Simulation summary

* GaAgTe$_2$ (I$\bar{4}$2d), (211) face: r2SCAN+rVV10 E$_{surf}$ 0.50 J/m^2
* HfCuNaSe$_3$ (Pnma): r2SCAN heat of formation -1.24 eV per atom
* forsterite (Mg2SiO4) (Pnma), temperature: 300: r2SCAN κ$_L$ along c at room temperature (r2SCAN-BTE) 13.97 W/m·K; vs measured: thermal conductivity 3 W/(m K) (forsterite, ceramic, approximate typical value)
* Ti$_4$CaSr$_3$O$_{12}$ (Pm): HSE06 calculated band-gap energy 3.65 eV